DFT results

Task: estimate the BEEF-vdW result for a neutral Sc-on-Sr antisite (site 1 of 2) in Sr3ScTa2O9 in P-3m1 (30-atom cell, from the pure elements) (remark: doubtful: it includes the strain energy of another functional's geometry).
Answer: energy of formation 3.11 eV

Q: What does LDA give for a freestanding sheet of GeSbTe<sub>3</sub>?
A: The density of electronic states g(E) within roughly 0.4 eV on either side of the Fermi level is 0.527 states/eV per atom.

Task: estimate the r2SCAN+D3(BJ) result for a freestanding sheet of NbSe<sub>2</sub>Br<sub>2</sub> in C2/m (number of layers: 2).
Answer: average electron effective mass 1.20 m_0

Q: What does r2SCAN+rVV10 give for CuSnSb in P3m1?
A: The bulk modulus B is 37 GPa.